Calculated properties

When hexagonal pentacopper silicide (P-62m, No. 189) is calculated with DFT-r2SCAN, the G is 46 GPa and the elastic modulus is 127 GPa.

When the (11-1) facet of monoclinic CsSbTe (P2_1/m, No. 11) is calculated with DFT-PBEsol, the surface energy γ is 0.19 J m⁻².

When the (001) facet of tetragonal Cu2RbSiS2F3 (P-4, No. 81) is calculated with DFT-r2SCAN, the surface energy γ is 0.02 J m⁻².

When tetragonal AlInHgTe4 (I-4, No. 82) is calculated with HSE06+D3, the formation energy is -0.39 eV atom⁻¹.

When tetragonal InAu2Ag4NbTi2 (P4/mmm, No. 123) is calculated with DFT-r2SCAN, the atomic volume is 17.7 Å3/atom.

We ran r²SCAN, quasi-harmonic to first order on orthorhombic Sn2ZrO6 (Pbcn, No. 60) and found that its r2SCAN-calculated average linear thermal expansivity at T = 300 K is 3.3 10⁻⁶/K, its mean linear CTE (300–1000 K, r2SCAN) is 4.6 10⁻⁶/K, its average Grüneisen parameter at 300 K (r2SCAN) is 0.71 and its constant-volume thermal pressure coefficient at 300 K from the r2SCAN functional is 1.83 MPa/K.

We ran DFT-r2SCAN on rhombohedral Li2Si (R-3m, No. 166) and found that its G is 27 GPa and its elastic modulus is 64 GPa. As measured, Li2Si (phase not stated) has a Young's modulus of 68 GPa (approximate, read from a plot, nanoindentation).

We ran r²SCAN+U on trigonal Rh2CoCu3O6 (P-3m1, No. 164) and found that its atomic volume is 11.1 Å3/atom.

When spinel magnesium indium oxide is calculated with DFT-HSE06, the theoretical minimum direct band gap is 3.54 eV and the theoretical band-gap energy (incl. SOC) is 3.54 eV.

We ran r²SCAN, of the electrons alone, at long wavelengths on orthorhombic Bi2Pb3Te6 (Fddd, No. 70) and found that its birefringence is 0.522 and its refractive index is 5.645.

When cubic Bi2Au3La3Sb2 (I2_13, No. 199) (temperature: 900, bands: hse06, carriers: holes, doping: 19) is calculated with strained cells' stresses (r²SCAN), the longitudinal elastic constant supplied to AMSET is 125 GPa.

When triclinic SnAgCu2P7 (P-1, No. 2) is calculated with DFT-r2SCAN, the lattice thermal conductivity κa at 300 K from r2SCAN BTE calculations is 1.77 W/(m K), the b-axis κl at T = 300 K obtained by solving the BTE with the r²SCAN functional is 1.68 W/(m K), the κph ∥ c (300 K, BTE, r2SCAN) is 1.73 W/(m K), the r2SCAN BTE mean free path Λ50 at 50% thermal conductivity accumulation at 300 K is 32.9 nm, the Tr(κL)/3 of the isotopically pure material at 300 K (BTE, r2SCAN functional) is 1.77 W/(m K) and the 4-phonon to total scattering rate ratio for heat-carrying modes (phonon BTE, r2SCAN, 300 K) is 13.4 %.

We ran DFT-r2SCAN on rhombohedral Sc5ZnN6 (R3m, No. 160) (remark: the magnetic order is undecided) and found that its maximum local magnetic moment is 0.43 μB, its magnetic polarization J is 0.06 T and its magnitude of the spin polarization at the Fermi level is 73 %.

When the (100) surface of Mg2Ti3O8 (P4332) is calculated with DFT-r2SCAN, the surface energy γ is 1.09 J m⁻².

When monoclinic BeSiPON3 (P2_1/m, No. 11) is calculated with DFT-r2SCAN, the ρ is 3.16 g cm⁻³, the energy relative to competing phases is 59 meV atom⁻¹ and the crystal binding energy relative to isolated atoms is 5.60 eV atom⁻¹.

When Cs2Cd5SnSe8 (C2/c) is calculated with r²SCAN+rVV10, the ρ is 5.12 g cm⁻³, the energy relative to competing phases is 0 meV atom⁻¹ and the crystal binding energy relative to isolated atoms is 2.96 eV atom⁻¹.